Simulation summary

According to r2SCAN+rVV10, ZnCdPbCl6 (space group P-31c) has a mean Bader basin volume (Pb) of 24.3 Å³, a mean Bader basin volume (Cd) of 15.7 Å³, a mean Bader basin volume (Zn) of 10.3 Å³ and a mean Bader basin volume (Cl) of 29.6 Å³.
At the r2SCAN+U level, crednerite MnCuO2 shows a mean Bader basin volume (Cu) of 14.9 Å³, a mean Bader basin volume (Mn) of 8.1 Å³ and a mean Bader basin volume (O) of 11.7 Å³.
According to r2SCAN, IrRhBaSi2 (space group I-4m2) has a mean Bader basin volume (Ba) of 25.8 Å³, a mean Bader basin volume (Rh) of 19.9 Å³, a mean Bader basin volume (Ir) of 24.2 Å³ and a mean Bader basin volume (Si) of 16.5 Å³.
According to r2SCAN, Au2Ca5N4 (space group P4/ncc) has a mean Bader basin volume (Ca) of 14.1 Å³, a mean Bader basin volume (Au) of 31.6 Å³ and a mean Bader basin volume (N) of 18.2 Å³.